First-principles data

## amorphous InGaZnO4 of low density (5.53 g/cm³), O atom (bonded to 1 In and 2 Ga; 2.51 Å from the defect) at an O vacancy (charge +2; the missing O was bonded to 2 In and 2 Ga; nearest metals In at 2.3 Å, Ga at 2.5 Å, In at 2.6 Å, Ga at 3.0 Å and Ga at 3.3 Å)
HSE06 on r²SCAN geometries results
remark: such values missed their lab check; a learned potential made the glass
¹⁷O quadrupolar coupling constant C_Q: 5.21 MHz